DFT results

LAK on r2SCAN geometries run on amorphous phase of In-Ga-Zn-O with 10:1:1 cation stoichiometry, O atom (bonded to 2 In and 1 Ga at 1.99 to 2.08 Å), quenched structure 7, no defects (remark: such values missed their lab check; a learned potential made the glass) finished: oxygen-17 quadrupolar coupling C_Q = 2.67 MHz
collision-limit rate theory on r2SCAN-D4//ωB97X-D3(BJ) run on the gas-phase ligand exchange GaH(C2H5)2 + AlH3 → GaH2(C2H5) + AlH2(C2H5) (remark: not checked against measurements; no saddle was found, and the real rate may be far lower) finished: log10 rate constant (upper bound, cm3 molecule-1 s-1, 100 °C, high-P limit) = -9.3, log10 rate constant (upper bound, cm3 molecule-1 s-1, 200 °C, high-P limit) = -9.3, log10 rate constant (upper bound, cm3 molecule-1 s-1, 300 °C, high-P limit) = -9.3, log10 rate constant (upper bound, cm3 molecule-1 s-1, 400 °C, high-P limit) = -9.2
HSE06 hybrid DFT run on Ge (germanium), P_Ge-V_Ge, lowest-energy structure taken separately for each charge finished: relaxation volume for q = -2, EF at the VBM = -20.8 Å3, relaxation volume in charge state -2 with the Fermi level at the conduction band minimum = -37.0 Å3, minimum dE_f/dε over defect orientations for biaxial tensile strain in the (001) plane, q = -2, EF at the VBM = 100 meV/%, biaxial strain coefficient of the defect formation energy ((001) plane, tensile positive), highest value over all orientations, charge state -2, Fermi energy at the valence-band edge = 166 meV/%, strain sensitivity of the defect formation energy under [110] uniaxial tensile stress, signed minimum over orientations (q = -2, Fermi level at VBM) = 20 meV/%, upper limit over orientations of the formation energy vs. tensile strain slope, uniaxial stress along [110], charge -2, Fermi energy at the valence band edge = 142 meV/%
r2SCAN on HSE06 geometries run on m-hafnium dioxide, W_Hf-V_O, charge -1, spin 3/2, on the O site with 3 Hf at a mean 2.08 Å, about C1 symmetry, nucleus: O with 1 W at 2.13 Å and 3 Hf at 2.13 to 2.21 Å, 2.13 Å from the atom with the most spin finished: ¹⁷O nuclear quadrupole coupling e²Qq/h = -1.63 MHz, Voronoi spin population of the atom = 0.141 electrons
RPBE on r2SCAN geometries run on F-bearing amorphous SiO2, rearranged, one impact of a neutral 25 eV Kr atom, normal incidence, impact line 0.56 Å from a F atom 1.4 Å below the top and 0.92 Å from a Si atom 2.3 Å below the top, slab at 0 K (remark: not checked against measurements; the slab is thin for this impact; one trajectory, not a mean; a learned potential made the glass) finished: energy of the relaxed post-impact slab and all outgoing species at rest, relative to the initial slab plus the isolated projectile = 3.70 eV
r2SCAN on HSE06 geometries run on A-lanthanum(III) oxide, Cr_La center, charge 0, spin 3/2, about Cs symmetry, nucleus: La with 7 O at 2.36 to 2.80 Å, 3.97 Å from the atom with the most spin, mean of 2 alike finished: Voronoi spin population of the atom = 0.007 electrons
r2SCAN meta-GGA run on amorphous phase of In-Ga-Zn-O with 3:1:2 cation stoichiometry, O atom (bonded to 2 In and 2 Zn; 3.75 Å from the defect) at an O vacancy holding two H (charge 0; as two H on metals; the missing O was bonded to 4 In; nearest metals In at 2.1 Å, In at 2.2 Å, In at 2.5 Å, In at 2.5 Å and Ga at 3.6 Å) (remark: such values missed their lab check; a learned potential made the glass) finished: oxygen-17 quadrupolar coupling C_Q = 2.63 MHz, EFG asymmetry parameter η = 0.47
r2SCAN+rVV10 run on supported W_2 cluster on Mo(110) with a half-monolayer (2×1) adlayer of O in 3-fold hollows, most stable structure found, including reactions with the surface (remark: it reacts with the surface, and a lower structure may well be missing) finished: smallest W-W separation within the cluster = 2.83 Å, shortest distance to a surface O atom = 1.79 Å, net atomic charge summed over the cluster, Bader method = 1.86 e, ms of the cluster (Hirshfeld, net) = 0.0 μB, adhesion energy from a single-point free-cluster reference at the supported geometry (positive if bound) = 11.81 eV
RPBE//r2SCAN+rVV10 run on otherwise uncovered germanium (001) surface with 2×1 periodicity, reaction Br* + H* → HBr(g) (recombinative desorption) at facing atoms of two dimer rows (Ge-Br and Sn-H), surface cell area 2.56 nm² (remark: r2SCAN+rVV10 missed its lab check on barriers) finished: forward activation energy = 0.80 eV, energy barrier of the reverse surface reaction, from adsorbed products = 0.03 eV, ΔE‡_overall, largest rise from any state to a subsequent one, desorption step included = 0.80 eV
r2SCAN meta-GGA run on InP (indium(III) phosphide) [F-43m, no. 216], Ga_In at the P core of the 30° Shockley partial dislocation, Burgers vector 1/6⟨112⟩, line along ⟨110⟩, glide plane (111), core structure: glide set, with its core atoms paired along the line, one defect per 16.7 Å of line (remark: this method missed its lab check in Si) finished: Eb to the dislocation (Eb > 0 attractive), EF − E_VBM = 0.49 eV = 0.15 eV, Eb to the dislocation (Eb > 0 attractive), EF − E_VBM = 0.99 eV = 0.15 eV
r2SCAN on r2SCAN+rVV10 geometries run on uncovered (111) face of Y2O3 in its bixbyite form, reacted MeOH (split into CH3O (on Y) and H (on O)), adsorbate coverage of 0.52 per nm² (remark: other products may be lower) finished: adsorbate-induced vacuum level shift relative to the adsorbate-free surface = -0.23 eV
r2SCAN-D4/SMD//B3LYP-D4 run on aqueous-phase hydrolysis of the Ta-O linkage by water in the TaO(OH)2-OTaO(OH)2 cluster representing Ta2O5, +3 explicit H2O, pure H2O, hydrolysis (remark: this method missed its lab check; the metal has fewer neighbors than in many solids, so may react far more easily than its film; the metal may hold too few waters; ωB97M-V's barriers on metals are below measured ones; forms with a further bridge, which can be much lower, were left out) finished: Δ‡G at 25 °C (greatest increase from the reactants or any preceding local minimum) = 54.6 kJ/mol, log₁₀(k_TST/s⁻¹) per bond (pure H₂O, 25 °C) = 3.2
r2SCAN meta-GGA run on Cu (copper) [Fm-3m, no. 225], freestanding 1.14-nm-thick (110)-oriented thin film, slab of 9 atomic layers, ordered H adlayer (5.5 atoms/nm²) on the top surface (remark: not checked against measurements) finished: adsorption energy per H atom relative to ½ H2 (negative = bound, no ZPE) = -0.18 eV
rev-vdW-DF2 run on SiH3SiH(ads) → SiH3(ads) + SiH(ads) on Mo/Si-terminated t-MoSi2(110) (remark: this method missed its lab check) finished: ETS − EIS, with the adsorbed reactant as initial state = 0.60 eV
transition-state theory on rev-vdW-DF2//r2SCAN+rVV10 run on hydroxylated α-Al2O3(0001), with 15.3 bridging OH per nm², reaction O-H* + Mn(EtCp)2 → O-Mn(EtCp)* + EtCpH (first ligand exchange), 1.37 nm² cell (remark: r2SCAN+rVV10 missed its lab check on barriers; crowded by its periodic images) finished: common logarithm of the rate constant in s⁻¹ for the adsorbed reactant to cross the barrier at 100 °C = 2.7, common logarithm of the rate constant in s⁻¹ for the adsorbed reactant to cross the barrier at 200 °C = 4.9, common logarithm of the rate constant in s⁻¹ for the adsorbed reactant to cross the barrier at 300 °C = 6.4, common logarithm of the rate constant in s⁻¹ for the adsorbed reactant to cross the barrier at 400 °C = 7.4
DFT (PBEsol) run on W [Im-3m], randomly placed Ni atoms on W sites, 12.0 per 100 lattice sites finished: typical spacing from one nickel atom to the closest other nickel atom = 2.97 Å, typical dNN(Ni→W) = 2.63 Å, typical spacing from one tungsten atom to the closest other tungsten atom = 2.66 Å
ωB97M-V/SMD//B3LYP-D4 run on first transition state in the aqueous oxidation of the Si-As bond of SiH2(OH)-AsH2 (a cluster model of arsenic-doped silicon) by peracetic acid with HF, 3 further explicit waters, etchant at 1 mol/L, its parts already together, multistep oxidation; at this point: Si-O forms and H transfer finished: Wiberg index of the scissile Si–As bond to the leaving group = 0.87, partial charge on the central Si from IAO population analysis = 1.01 e, IAO charge on the leaving As = -0.19 e, Si-O Wiberg bond order (forming bond) = 0.23
rev-vdW-DF2 + harmonic transition-state theory run on outward diffusion of F at the Si-terminated Mo3Si(110) surface, the most weakly bound atom of an adsorbed layer of 10.3 F atoms/nm² (7 per cell), with the others left on the surface, from its most stable site 2.15 to 4.3 Å deep to that up to 2.15 Å deep (remark: not checked against measurements) finished: log₁₀ k (T = 200 °C, k in s⁻¹) = 9.9, log₁₀ k (T = 300 °C, k in s⁻¹) = 10.4, log₁₀ k (T = 400 °C, k in s⁻¹) = 10.8
r2SCAN meta-GGA run on ZrSiO4 [I41/amd], Be on Zr's site finished: shortest Be–O bond length, q = +2 = 1.56 Å, magnitude of the Be displacement from its lattice site for defect charge +2 = 1.11 Å, shortest Be–O bond length, q = -1 = 1.55 Å, magnitude of the Be displacement from its lattice site for defect charge -1 = 1.17 Å, shortest Be–O bond length, q = -2 = 1.57 Å, magnitude of the Be displacement from its lattice site for defect charge -2 = 1.10 Å
r2SCAN meta-GGA run on rutile germanium oxide, Sn_i center, in the lowest-lying minimum on its diffusion path (remark: not checked against measurements) finished: relaxation volume for q = +4, EF at the VBM = 31.2 Å3, relaxation volume in charge state +4 with the Fermi level at the conduction band minimum = 64.2 Å3
harmonic transition-state theory on r2SCAN+rVV10//rev-vdW-DF2 run on boron-assisted abstraction RhF6* + B* → RhF5* + BF* on Rh(111) precovered with 23.8 B per nm², 1.01 nm² surface supercell (remark: the same calculation in rev-vdW-DF2 missed its lab check on clean surfaces' barriers; the surface itself rearranges; the layer rearranges into a lower form than its reference; an adsorbed state may be short-lived; the layer has a lower arrangement that the search missed; the barrier may be too high, as the path starts above the reactants' lowest state; only an estimate, as no saddle converged; the slab's lower magnetic state isn't used; may be too fast, as any rise to the separated fragments isn't counted; further bonds break past the saddle) finished: log10 of the forward rate constant in s⁻¹ at 200 °C, per site at unit coverages = -9.0, log10 of the forward rate constant in s⁻¹ at 300 °C, per site at unit coverages = -5.1, log10 of the forward rate constant in s⁻¹ at 400 °C, per site at unit coverages = -2.4
RPBE//rev-vdW-DF2 run on atomic H adsorbed on Al/Co-terminated CoAl(110) precovered with 6.6 CO per nm², 0.91 nm² surface supercell (remark: the same calculation in rev-vdW-DF2 missed its lab check on clean surfaces) finished: E_form (ref. H2(g)) = -0.18 eV, change in adsorption energy relative to the clean surface (positive = weaker binding) = 0.42 eV
ωB97X-D3(BJ) run on gas-phase protonolysis TS for RhF6 + HCOOH → Rh(HCOO)F5 + HF, quartet path, step 3 of 3 finished: Rh–F separation for the bond that undergoes scission in the reaction = 2.49 Å, Rh-F MBO (bond broken on reaction) = 0.25, H–O separation for the bond that undergoes scission in the reaction = 5.38 Å, H-O MBO (bond broken on reaction) = 0.00, Rh–O separation for the bond created by the reaction = 2.85 Å, MBO of the Rh–O bond that forms in the reaction = 0.11
DFT (PBEsol) run on La-substituted rutile TiO2 (8-f.u. supercell, 2 La_Ti, 1 oxygen vacancy), (110) film with in-plane lattice fixed to SnO2, most favorable arrangement found, P1 symmetry, a ≤ b in the ideal rutile frame (remark: not checked against measurements; the rutile cell is probably only metastable; the rutile cell is partly reconstructed; functionals disagree on how polar it is; for one orientation of the dopants; the film keeps a shear from its dopants' order; undoped rutile TiO2 comes out much too soft; includes local shifts around the defects) finished: ionic polarization calculated from formal charges = 3.6 μC/cm²